Relaxed structures from a DFT study of interstitial F at the 90° Shockley partial in Ge (Fd-3m)

They can include metastable forms and reference structures, such as a clean host or a free molecule. Learned potentials proposed many of the starting structures, and made any amorphous part.

The defect in the dipole's cell (FGe576, charge +1), relaxed in r2SCAN:
577
Lattice="19.6666 -19.7399 -0.006 21.9507 19.7399 -0.0039 0 0 16.0607" pbc="T T T"
Ge 17.185 -13.558 0.048
Ge 24.106 -13.558 0.038
Ge 19.498 -12.737 0.036
Ge 26.372 -12.689 0.027
Ge 12.457 -10.277 0.037
Ge 14.797 -9.447 -0.001
Ge 29.044 0.521 0.022
Ge 27.414 9.467 -0.001
Ge 22.745 10.286 -0.005
Ge 29.755 10.295 0.034
Ge 15.846 12.686 0.033
Ge 22.714 12.748 0.037
Ge 18.109 13.565 0.038
Ge 25.025 13.571 0.048
Ge 21.937 -16.855 0.098
Ge 17.289 -16.019 0.089
Ge 7.802 -6.941 0.056
Ge 10.133 -6.039 0.05
Ge 10.121 -3.516 0.071
Ge 33.191 -3.02 0.104
Ge 5.278 -2.867 0.114
Ge 36.932 2.878 0.103
Ge 9.039 3.029 0.115
Ge 32.094 3.536 0.086
Ge 4.54 3.729 0.099
Ge 32.078 6.06 0.052
Ge 34.412 6.959 0.053
Ge 18.013 16.019 0.094
Ge 24.923 16.031 0.092
Ge 20.28 16.865 0.099
Ge 39.622 -0.414 0.181
Ge 2.585 0.424 0.198
Ge 37.262 0.417 0.242
Ge 4.94 -0.408 0.267
Ge 32.721 -0.641 0.502
Ge 9.486 0.651 0.548
Ge 11.861 0.667 1.491
Ge 30.38 -0.686 1.582
Ge 16.444 -0.415 1.763
Ge 23.362 -0.403 1.841
Ge 18.804 0.413 1.826
Ge 25.709 0.445 1.808
Ge 29.777 -10.226 1.934
Ge 32.093 -7.095 1.929
Ge 25.225 -6.993 1.941
Ge 20.664 -6.164 1.942
Ge 27.527 -6.195 1.919
Ge 27.577 -3.757 1.889
Ge 20.772 -3.702 1.9
Ge 13.73 -3.628 1.898
Ge 29.887 -3.059 1.878
Ge 16.133 -2.864 1.891
Ge 23.104 -2.859 1.892
Ge 19.095 2.864 1.889
Ge 26.049 2.897 1.913
Ge 12.306 3.048 1.863
Ge 21.425 3.712 1.904
Ge 14.618 3.752 1.876
Ge 14.679 6.191 1.917
Ge 21.541 6.173 1.944
Ge 16.98 6.992 1.942
Ge 10.121 7.099 1.935
Ge 12.435 10.23 1.938
Ge 22.956 -12.733 2.04
Ge 15.972 -10.27 2.011
Ge 22.916 -10.278 1.993
Ge 18.302 -9.454 1.996
Ge 11.292 -9.416 2.046
Ge 25.208 -9.438 1.981
Ge 18.334 -6.989 1.952
Ge 11.306 -6.907 2.046
Ge 34.364 -6.252 2.033
Ge 13.665 -6.112 1.959
Ge 28.429 3.728 1.983
Ge 28.529 6.191 1.994
Ge 7.85 6.256 2.046
Ge 23.869 7.004 1.957
Ge 17.004 9.436 1.983
Ge 30.922 9.443 2.045
Ge 23.908 9.469 1.998
Ge 19.293 10.284 1.994
Ge 26.237 10.287 2.013
Ge 19.258 12.739 2.039
Ge 26.215 12.759 2.05
Ge 18.481 -16.848 2.104
Ge 20.772 -16.018 2.097
Ge 13.673 -13.582 2.068
Ge 20.663 -13.562 2.05
Ge 15.999 -12.743 2.05
Ge 6.59 -6.142 2.069
Ge 34.313 -3.82 2.102
Ge 6.511 -3.668 2.107
Ge 36.532 -2.887 2.105
Ge 8.829 -2.767 2.119
Ge 33.387 2.784 2.123
Ge 5.688 2.896 2.118
Ge 35.707 3.683 2.1
Ge 7.91 3.825 2.11
Ge 30.906 6.935 2.05
Ge 21.55 13.572 2.05
Ge 21.444 16.029 2.098
Ge 23.734 16.86 2.107
Ge 1.47 -0.417 2.197
Ge 40.736 0.428 2.183
Ge 36.159 -0.436 2.275
Ge 6.051 0.445 2.297
Ge 33.776 0.336 2.445
Ge 8.431 -0.324 2.484
Ge 12.927 -0.311 3.574
Ge 29.26 0.335 3.615
Ge 15.325 0.424 3.746
Ge 19.911 -0.42 3.845
Ge 26.863 -0.415 3.761
Ge 28.63 -9.449 3.945
Ge 28.632 -7.031 3.929
Ge 30.949 -6.336 3.926
Ge 24.114 -6.149 3.943
Ge 30.959 -3.936 3.899
Ge 17.28 -3.699 3.906
Ge 24.213 -3.69 3.904
Ge 19.64 -2.875 3.905
Ge 26.529 -2.861 3.883
Ge 12.56 -2.761 3.898
Ge 22.256 0.434 3.854
Ge 29.645 2.788 3.922
Ge 15.667 2.87 3.876
Ge 22.55 2.888 3.913
Ge 17.986 3.693 3.901
Ge 24.904 3.722 3.927
Ge 11.257 3.931 3.895
Ge 18.093 6.15 3.943
Ge 11.262 6.333 3.931
Ge 13.578 7.031 3.929
Ge 13.582 9.45 3.947
Ge 26.372 -12.691 4.042
Ge 19.464 -10.275 4.008
Ge 26.339 -10.258 3.993
Ge 14.797 -9.447 4.014
Ge 21.775 -9.448 3.996
Ge 14.826 -6.963 3.971
Ge 21.804 -6.988 3.955
Ge 17.179 -6.165 3.955
Ge 25.021 6.189 3.965
Ge 20.401 6.995 3.956
Ge 27.366 7.011 4
Ge 20.437 9.455 3.996
Ge 27.408 9.486 4.028
Ge 15.872 10.26 3.992
Ge 22.746 10.286 4.01
Ge 15.844 12.694 4.04
Ge 21.938 -16.855 4.112
Ge 17.294 -16.018 4.105
Ge 17.188 -13.557 4.063
Ge 24.105 -13.559 4.053
Ge 19.499 -12.736 4.052
Ge 12.457 -10.277 4.052
Ge 7.801 -6.938 4.073
Ge 10.134 -6.037 4.067
Ge 10.121 -3.515 4.087
Ge 33.175 -3.023 4.115
Ge 5.28 -2.867 4.128
Ge 36.938 2.879 4.119
Ge 9.038 3.029 4.13
Ge 32.089 3.537 4.089
Ge 4.54 3.729 4.114
Ge 32.079 6.059 4.067
Ge 34.412 6.959 4.067
Ge 29.754 10.299 4.053
Ge 22.716 12.747 4.051
Ge 18.109 13.566 4.052
Ge 25.027 13.57 4.063
Ge 18.014 16.019 4.106
Ge 24.926 16.031 4.106
Ge 20.281 16.866 4.113
Ge 39.628 -0.413 4.199
Ge 2.588 0.425 4.209
Ge 4.942 -0.408 4.279
Ge 37.272 0.418 4.259
Ge 32.726 -0.642 4.526
Ge 9.485 0.651 4.563
Ge 30.359 -0.661 5.507
Ge 11.861 0.667 5.506
Ge 16.439 -0.415 5.781
Ge 23.386 -0.404 5.845
Ge 18.797 0.414 5.846
Ge 25.742 0.432 5.789
Ge 29.777 -10.229 5.949
Ge 32.096 -7.1 5.942
Ge 27.53 -6.187 5.93
Ge 20.772 -3.702 5.917
Ge 27.591 -3.746 5.892
Ge 13.729 -3.629 5.914
Ge 29.905 -3.042 5.874
Ge 16.132 -2.864 5.908
Ge 23.104 -2.857 5.907
Ge 19.092 2.865 5.908
Ge 26.068 2.88 5.916
Ge 12.305 3.048 5.878
Ge 21.421 3.714 5.923
Ge 28.47 3.651 5.934
Ge 14.618 3.752 5.892
Ge 14.678 6.191 5.933
Ge 15.973 -10.27 6.026
Ge 22.918 -10.276 6.008
Ge 18.303 -9.454 6.011
Ge 25.209 -9.435 5.995
Ge 18.335 -6.989 5.968
Ge 25.229 -6.99 5.955
Ge 34.366 -6.254 6.046
Ge 20.665 -6.163 5.957
Ge 13.665 -6.113 5.975
Ge 28.543 6.137 5.984
Ge 21.538 6.175 5.962
Ge 16.98 6.991 5.954
Ge 23.866 7.006 5.977
Ge 10.12 7.097 5.95
Ge 17.006 9.434 5.992
Ge 23.906 9.471 6.016
Ge 12.435 10.227 5.953
Ge 19.294 10.282 6.008
Ge 26.232 10.296 6.038
Ge 18.485 -16.846 6.12
Ge 20.775 -16.016 6.112
Ge 13.674 -13.582 6.082
Ge 20.665 -13.56 6.065
Ge 16 -12.743 6.065
Ge 22.958 -12.731 6.055
Ge 11.291 -9.418 6.06
Ge 11.305 -6.909 6.061
Ge 6.589 -6.141 6.086
Ge 34.312 -3.823 6.105
Ge 6.51 -3.666 6.124
Ge 36.532 -2.889 6.116
Ge 8.828 -2.766 6.135
Ge 33.388 2.781 6.127
Ge 5.686 2.896 6.133
Ge 35.708 3.683 6.112
Ge 7.909 3.824 6.126
Ge 7.849 6.255 6.062
Ge 30.905 6.928 6.062
Ge 30.921 9.438 6.06
Ge 19.261 12.737 6.051
Ge 26.212 12.765 6.071
Ge 21.552 13.571 6.064
Ge 21.449 16.027 6.109
Ge 23.737 16.859 6.121
Ge 1.479 -0.417 6.21
Ge 40.752 0.431 6.194
Ge 36.171 -0.437 6.29
Ge 6.048 0.444 6.313
Ge 8.429 -0.324 6.5
Ge 33.791 0.335 6.456
Ge 29.268 0.331 7.55
Ge 12.925 -0.312 7.59
Ge 26.874 -0.414 7.76
Ge 15.322 0.424 7.764
Ge 28.633 -7.029 7.94
Ge 30.95 -6.334 7.935
Ge 30.967 -3.933 7.897
Ge 17.281 -3.699 7.922
Ge 24.22 -3.688 7.915
Ge 19.641 -2.874 7.92
Ge 26.539 -2.861 7.889
Ge 12.559 -2.761 7.913
Ge 19.92 -0.42 7.857
Ge 22.27 0.431 7.859
Ge 29.652 2.774 7.922
Ge 15.666 2.87 7.892
Ge 22.559 2.885 7.923
Ge 17.983 3.696 7.918
Ge 24.918 3.714 7.929
Ge 11.256 3.93 7.911
Ge 11.261 6.332 7.946
Ge 13.577 7.03 7.945
Ge 19.465 -10.274 8.023
Ge 26.34 -10.257 8.007
Ge 14.797 -9.447 8.029
Ge 21.776 -9.446 8.011
Ge 28.63 -9.448 7.959
Ge 14.826 -6.963 7.987
Ge 21.806 -6.986 7.969
Ge 17.18 -6.165 7.97
Ge 24.116 -6.147 7.956
Ge 18.09 6.154 7.96
Ge 25.026 6.18 7.975
Ge 20.399 6.996 7.973
Ge 27.38 6.979 7.996
Ge 13.582 9.448 7.963
Ge 20.434 9.456 8.013
Ge 27.414 9.463 8.035
Ge 15.876 10.25 8.003
Ge 22.744 10.287 8.028
Ge 15.852 12.679 8.044
Ge 21.937 -16.855 8.129
Ge 17.296 -16.015 8.119
Ge 17.19 -13.555 8.077
Ge 24.105 -13.559 8.069
Ge 19.501 -12.735 8.067
Ge 26.372 -12.691 8.058
Ge 12.458 -10.278 8.066
Ge 7.801 -6.941 8.088
Ge 10.133 -6.039 8.082
Ge 10.12 -3.516 8.103
Ge 33.187 -3.032 8.126
Ge 5.278 -2.867 8.145
Ge 36.942 2.881 8.13
Ge 9.037 3.028 8.146
Ge 32.093 3.53 8.095
Ge 4.539 3.728 8.13
Ge 32.08 6.054 8.078
Ge 34.413 6.957 8.08
Ge 29.754 10.295 8.066
Ge 22.714 12.749 8.069
Ge 18.114 13.562 8.064
Ge 25.024 13.574 8.083
Ge 18.023 16.014 8.111
Ge 24.922 16.033 8.124
Ge 20.287 16.864 8.123
Ge 39.647 -0.413 8.205
Ge 2.584 0.424 8.229
Ge 4.939 -0.407 8.298
Ge 37.303 0.423 8.258
Ge 32.738 -0.65 8.522
Ge 9.484 0.651 8.579
Ge 30.353 -0.671 9.44
Ge 11.859 0.667 9.522
Ge 16.444 -0.415 9.795
Ge 25.748 0.432 9.79
Ge 27.532 -6.187 9.943
Ge 20.775 -3.701 9.93
Ge 27.597 -3.747 9.9
Ge 13.729 -3.629 9.929
Ge 29.914 -3.046 9.877
Ge 16.132 -2.864 9.923
Ge 23.108 -2.857 9.918
Ge 23.391 -0.405 9.856
Ge 18.804 0.414 9.859
Ge 19.095 2.865 9.921
Ge 26.072 2.878 9.928
Ge 12.305 3.047 9.894
Ge 28.477 3.64 9.942
Ge 21.427 3.711 9.934
Ge 14.617 3.753 9.908
Ge 14.678 6.191 9.949
Ge 15.974 -10.269 10.041
Ge 22.919 -10.276 10.023
Ge 29.776 -10.227 9.964
Ge 18.304 -9.453 10.026
Ge 25.21 -9.434 10.01
Ge 32.097 -7.097 9.952
Ge 18.336 -6.988 9.983
Ge 25.23 -6.989 9.968
Ge 34.378 -6.279 10.049
Ge 20.666 -6.163 9.972
Ge 13.664 -6.114 9.99
Ge 28.546 6.127 9.996
Ge 21.541 6.173 9.975
Ge 16.978 6.994 9.972
Ge 23.87 7.002 9.987
Ge 10.12 7.099 9.966
Ge 17.003 9.438 10.012
Ge 23.907 9.467 10.029
Ge 12.434 10.229 9.968
Ge 19.292 10.284 10.025
Ge 26.237 10.283 10.046
Ge 18.481 -16.847 10.137
Ge 20.772 -16.018 10.129
Ge 13.677 -13.581 10.096
Ge 20.664 -13.561 10.081
Ge 16.001 -12.742 10.079
Ge 22.957 -12.731 10.07
Ge 11.291 -9.42 10.075
Ge 11.305 -6.91 10.076
Ge 6.589 -6.143 10.101
Ge 34.343 -3.858 10.093
Ge 6.509 -3.668 10.139
Ge 36.548 -2.896 10.12
Ge 8.827 -2.767 10.15
Ge 33.396 2.784 10.135
Ge 5.687 2.896 10.149
Ge 35.713 3.685 10.126
Ge 7.909 3.825 10.141
Ge 7.849 6.256 10.077
Ge 30.906 6.924 10.072
Ge 30.921 9.435 10.073
Ge 19.258 12.739 10.069
Ge 26.214 12.757 10.083
Ge 21.549 13.573 10.082
Ge 21.443 16.029 10.128
Ge 23.732 16.861 10.14
Ge 1.472 -0.416 10.232
Ge 40.74 0.429 10.218
Ge 36.209 -0.439 10.277
Ge 6.049 0.445 10.329
Ge 33.853 0.342 10.408
Ge 8.429 -0.325 10.516
Ge 29.242 0.355 11.461
Ge 12.926 -0.312 11.604
Ge 26.867 -0.421 11.766
Ge 15.324 0.424 11.777
Ge 30.95 -6.338 11.949
Ge 30.987 -3.934 11.907
Ge 17.282 -3.699 11.936
Ge 24.218 -3.69 11.928
Ge 19.642 -2.874 11.933
Ge 26.538 -2.865 11.894
Ge 12.559 -2.762 11.928
Ge 19.924 -0.42 11.872
Ge 22.276 0.43 11.871
Ge 29.663 2.776 11.945
Ge 15.667 2.87 11.906
Ge 22.56 2.884 11.937
Ge 17.985 3.695 11.931
Ge 24.919 3.714 11.938
Ge 11.256 3.931 11.926
Ge 19.464 -10.275 12.039
Ge 26.34 -10.255 12.022
Ge 14.797 -9.448 12.044
Ge 21.776 -9.447 12.026
Ge 28.631 -9.446 11.975
Ge 14.826 -6.963 12.002
Ge 21.806 -6.987 11.984
Ge 28.631 -7.026 11.956
Ge 17.18 -6.165 11.985
Ge 24.117 -6.149 11.971
Ge 18.091 6.153 11.974
Ge 25.027 6.18 11.989
Ge 11.261 6.333 11.961
Ge 13.576 7.033 11.961
Ge 20.4 6.996 11.987
Ge 27.382 6.975 12.008
Ge 13.581 9.451 11.979
Ge 20.435 9.456 12.028
Ge 27.415 9.461 12.049
Ge 15.873 10.257 12.025
Ge 22.745 10.286 12.041
Ge 21.937 -16.854 12.145
Ge 17.289 -16.019 12.137
Ge 17.186 -13.558 12.094
Ge 24.106 -13.558 12.084
Ge 19.499 -12.737 12.083
Ge 26.372 -12.689 12.073
Ge 12.457 -10.279 12.081
Ge 7.801 -6.943 12.102
Ge 10.133 -6.04 12.096
Ge 10.12 -3.517 12.118
Ge 33.244 -3.093 12.118
Ge 32.099 3.53 12.108
Ge 4.54 3.729 12.146
Ge 32.081 6.055 12.089
Ge 34.414 6.956 12.094
Ge 29.754 10.293 12.08
Ge 15.845 12.69 12.072
Ge 22.714 12.748 12.083
Ge 18.11 13.564 12.083
Ge 25.025 13.57 12.094
Ge 18.013 16.017 12.135
Ge 24.922 16.031 12.138
Ge 20.279 16.866 12.144
Ge 5.277 -2.867 12.16
Ge 39.627 -0.414 12.233
Ge 2.585 0.425 12.245
Ge 36.932 2.877 12.151
Ge 9.038 3.029 12.161
Ge 4.94 -0.408 12.313
Ge 37.269 0.415 12.289
Ge 32.904 -0.701 12.442
Ge 9.485 0.651 12.594
Ge 30.531 -0.866 13.06
Ge 11.86 0.667 13.537
Ge 16.444 -0.415 13.809
Ge 25.754 0.443 13.796
Ge 20.774 -3.702 13.945
Ge 27.596 -3.729 13.912
Ge 13.73 -3.629 13.944
Ge 29.931 -3.072 13.927
Ge 16.133 -2.864 13.937
Ge 23.108 -2.86 13.933
Ge 23.395 -0.408 13.872
Ge 18.803 0.414 13.872
Ge 19.096 2.865 13.935
Ge 26.063 2.888 13.947
Ge 12.305 3.048 13.908
Ge 21.427 3.712 13.948
Ge 14.618 3.753 13.922
Ge 22.92 -10.273 14.039
Ge 29.776 -10.228 13.98
Ge 18.301 -9.456 14.041
Ge 25.213 -9.43 14.026
Ge 32.092 -7.095 13.973
Ge 18.334 -6.99 13.997
Ge 25.233 -6.983 13.984
Ge 20.665 -6.164 13.987
Ge 27.537 -6.176 13.961
Ge 13.664 -6.114 14.004
Ge 28.466 3.636 13.959
Ge 28.549 6.127 14.011
Ge 14.678 6.192 13.963
Ge 21.541 6.173 13.989
Ge 16.979 6.994 13.987
Ge 23.87 7.003 14.001
Ge 10.12 7.098 13.981
Ge 17.003 9.438 14.028
Ge 23.908 9.468 14.043
Ge 12.433 10.23 13.984
Ge 19.293 10.284 14.04
Ge 20.773 -16.016 14.143
Ge 13.668 -13.587 14.113
Ge 20.665 -13.56 14.096
Ge 15.995 -12.747 14.096
Ge 22.958 -12.729 14.085
Ge 15.971 -10.273 14.056
Ge 11.291 -9.42 14.09
Ge 11.305 -6.91 14.091
Ge 34.368 -6.268 14.086
Ge 6.589 -6.143 14.115
Ge 36.534 -2.892 14.15
Ge 35.694 3.676 14.146
Ge 7.849 6.256 14.092
Ge 30.909 6.922 14.088
Ge 30.921 9.434 14.088
Ge 26.236 10.286 14.058
Ge 19.257 12.739 14.085
Ge 26.214 12.759 14.096
Ge 21.549 13.572 14.096
Ge 21.443 16.028 14.144
Ge 18.482 -16.847 14.152
Ge 34.323 -3.842 14.151
Ge 6.509 -3.668 14.154
Ge 8.828 -2.767 14.165
Ge 1.472 -0.417 14.245
Ge 40.741 0.43 14.233
Ge 33.366 2.774 14.156
Ge 5.687 2.896 14.164
Ge 7.909 3.824 14.156
Ge 23.732 16.859 14.154
Ge 36.15 -0.442 14.319
Ge 6.049 0.445 14.344
Ge 8.43 -0.325 14.531
Ge 33.756 0.326 14.474
F 30.284 0.379 14.509
Ge 12.927 -0.312 15.619
Ge 26.769 -0.43 15.822
Ge 15.325 0.424 15.791
Ge 24.211 -3.695 15.946
Ge 19.642 -2.875 15.948
Ge 26.534 -2.885 15.929
Ge 12.56 -2.761 15.943
Ge 19.922 -0.421 15.884
Ge 22.274 0.431 15.886
Ge 15.668 2.87 15.921
Ge 17.985 3.695 15.946
Ge 11.257 3.931 15.941
Ge 26.34 -10.255 16.038
Ge 21.774 -9.449 16.041
Ge 28.63 -9.445 15.989
Ge 14.826 -6.963 16.017
Ge 21.803 -6.989 16
Ge 28.631 -7.025 15.973
Ge 30.948 -6.332 15.97
Ge 17.18 -6.165 16
Ge 24.113 -6.153 15.989
Ge 30.978 -3.928 15.969
Ge 17.282 -3.699 15.951
Ge 22.557 2.885 15.952
Ge 29.606 2.921 16.043
Ge 24.913 3.719 15.961
Ge 18.092 6.153 15.989
Ge 25.026 6.184 16.005
Ge 11.262 6.332 15.976
Ge 13.577 7.032 15.975
Ge 20.401 6.996 16.001
Ge 27.379 6.983 16.022
Ge 13.581 9.451 15.993
Ge 20.436 9.456 16.043
Ge 15.874 10.255 16.042
Ge 19.463 -10.276 16.054
